1. Mg₂Hg₄Se₅S [Cm], (100) biaxial strain, ε∥ = +1.5%, ε⊥ = 0: GGA-PBEsol strain-induced change in total energy 4.159 meV atom⁻¹, mean in-plane stress σ∥ (positive = tensile) 1.582 GPa
2. InAl₃P₂Sb₂ [R3m]: r2SCAN0 calculated E_gap 2.10 eV
3. LaAgIn₅ [P4/mmm]: r2SCAN+SOC N(E) within ~0.4 eV of EF 0.408 states/eV per atom
4. Li₅NI₂ [Immm]: GGA-PBEsol (remark: doubtful) hole effective mass (harmonic mean over directions) 2.920 mₑ
5. CsMgBeI₅ [P1]: GGA-PBEsol (remark: without LO-TO splitting) highest-frequency Γ mode without LO–TO splitting 482 cm-1
6. wurtzite magnesium selenide [P6₃mc], (0001)-plane biaxial strain: +2%: RS-DDH calculated E_gap 4.00 eV [measured: unstrained MgSe (zinc blende, F-43m): band gap = 4.05 eV (300 K)]
7. BaSrCd₄In₂Ga₂ [Amm2]: HSE E_form -0.37 eV per atom
8. MgZnInSn [P3m1]: GGA-PBEsol E_form 0.02 eV per atom